Computed values

When a neutral Pt-on-Mg antisite in rhombohedral Mg2Pt3Si [#166] (24 atoms/cell) is calculated with DFT-LDA, the N(E) within ~0.4 eV of EF is 0.280 states/eV per atom. We ran r2SCAN+D3(BJ)-ATM on the (10-10) surface of Zr3N [R-3c] (8.1 Å film) and found that its surface formation energy is 2.25 J m⁻². When an As-for-Te substitution (site 1 of 3) in monoclinic Hg6SeTe5 [#3] (substitution level 1/10) is calculated with HSE06 hybrid DFT, the computed largest eigenvalue gap in the neighborhood of the Fermi level is 0.954 eV and the computed HOMO-LUMO gap is 0.000 eV. We ran DFT (PBEsol) on ScVO3 [Pnma] and found that its maximum atom-resolved spin moment is 1.506 μB. We ran r2SCAN meta-GGA on the tetragonal CoMn2(001) surface [#141] (5.2 Å slab) (remark: not the ground state) and found that its net magnetic moment μ is 3.29 μ_B/atom. When the hexagonal B4ScV(11-20) surface [#191] (7.6 Å slab) is calculated with HSE12, the N(E) within ~0.2 eV of EF is 0.230 states/eV per atom. When the tetragonal CSi2(100) surface [#119] (8.1 Å slab) is calculated with r2SCAN meta-GGA, the surface formation energy is 1.63 J m⁻². When orthorhombic Au4Cu3Ni [#47] is calculated with vdW-DF3-opt2, the N(E) within ~0.4 eV of EF is 0.482 states/eV per atom.